Task: estimate the r²SCAN result for substitutional Fe on the In site in indium gallium zinc oxide (ZnInGaO4) [#160] (ordered model, neutral, 5 unpaired electrons).
Answer: on-site force constant of Fe (softest direction) 7.4 eV/Å², on-site force constant of Fe (intermediate direction) 12.9 eV/Å² and on-site force constant of Fe (stiffest direction) 12.9 eV/Å²

Q: What does HSE give for Fe at an interstitial site in 4H-silicon carbide (4H polytype, charge +2)?
A: The on-site force constant of Fe (softest direction) is 24.0 eV/Å², the on-site force constant of Fe (intermediate direction) is 29.2 eV/Å² and the on-site force constant of Fe (stiffest direction) is 29.2 eV/Å².